Crystal & Space group & System & Theory & Remark & Charge transition level ε(+1/0) at the dislocation core, relative to the bulk VBM [eV] & Charge transition level ε(0/-1) at the dislocation core, relative to the bulk VBM [eV] & +3/+2 charge-state transition energy in the bulk crystal, away from the dislocation, referenced to the bulk valence band edge [eV] & +2/+1 charge-state transition energy in the bulk crystal, away from the dislocation, referenced to the bulk valence band edge [eV] & +1/-1 charge-state transition energy in the bulk crystal, away from the dislocation, referenced to the bulk valence band edge [eV] \\
\hline
silicon carbide & P6$_3$mc & B_i at a pure-edge threading dislocation with b = 1/3⟨11-20⟩, 4H stacking, [0001] line with b = 1/3⟨11-20⟩, glide on (1$\bar{1}$00), lowest-energy reconstruction found for the core, single defect per 10.1 Å length of dislocation & DFT (r2SCAN) & not checked against measurements & 0.95 & 1.34 & 0.50 & 1.14 & 2.16 \\